At the HISS level, rhombohedral Zn$_{3}$InAlS$_{6}$ (#160) shows a calculated smallest direct gap of 0.887 eV.
According to GW (G0W0@HSE06), trigonal Al$_{2}$Tl$_{2}$SSe$_{3}$ (#156) has a calculated smallest direct gap of 2.045 eV.
At the GW (G0W0@r²SCAN) level, orthorhombic Ba$_{4}$BiAsO$_{8}$ (#65) shows a calculated smallest direct gap of 3.379 eV.
According to optPBE-vdW, rhombohedral YCuSe$_{2}$ (#166) has a calculated smallest direct gap of 2.166 eV.